thermal ALD of Mo on Mo(110) from Mo(PhEt)2, then O2, then CH3OH, doses: 10 Pa for 2 s then 100 Pa for 10 s then 100 Pa for 10 s, with 5 s purges, PhEt: ethylbenzene by a mean-field microkinetic model on rev-vdW-DF2 (worse than guessing on published processes) (remark: this model missed its lab check; the model has no sink for the precursor's carbon, so any that stays limits growth; saturation is unsure, as dense layers rebuild the surface; no growth of Mo, with solid MoO2 favoured; that may be false, as this functional puts deposition too far uphill) → net Mo growth per cycle (100 °C) 0.00 atoms/nm²